Computed values

| Crystal | Symmetry | System | Theory | HSE06 depth of the valence band maximum below the vacuum level [eV] | Electron affinity χ calculated with HSE06 [eV] |
|---|---|---|---|---|---|
| sodium permanganate | I41/a | (001)-oriented surface | HSE06, with the vacuum from r²SCAN | 8.86 | 6.09 |